| compound | case | theory | remark | result |
|---|---|---|---|---|
| O vacancy with added F near the amorphous HfO2/amorphous In3GaZn2O8 interface | 1.2 Å into the amorphous In3GaZn2O8 from interface 1 | HSE06 | one site in one model; the defect moves or rebonds away from this site; a lower structure may be missing; not checked against measurements | fluorine binding energy (positive when bound, relative to the free atom) for EF at the top of the valence band of amorphous In3GaZn2O8 2.51 eV; E_bind of F (isolated-atom reference, positive = stable against loss of the atom), EF at mid-gap of amorphous In3GaZn2O8 3.64 eV; binding energy of F relative to a free F atom (positive if bound), Fermi level at the CBM of amorphous In3GaZn2O8 4.78 eV |
| amorphous HfO2 with 6.7 OH per nm² | reaction O-H* + Hf(NO3)4 → O-Hf(NO3)3* + HNO3, 1.19 nm² cell | rev-vdW-DF2//r²SCAN+rVV10 | r2SCAN+rVV10 missed its lab check on barriers; one patch of a glass that a learned potential made | transition-state energy relative to the separated reactants -1.14 eV |